Computed values

the gas-phase dissociative ionization e⁻ + GaMe(OiPr) → Ga(OiPr) + CH3⁺ + 2 e⁻ was studied in CCSD(T)//ωB97X-D3(BJ) (remark: not checked against measurements), where its 0 K thermochemical threshold energy equals 10.66 eV.
Within PBE0-D3(BJ)//ωB97X-D3(BJ), the gas-phase dissociative ionization e⁻ + YO(OH) → Y(OH)⁺ + O + 2 e⁻ (remark: not checked against measurements) is found to have a 0 K thermochemical threshold energy of 12.14 eV.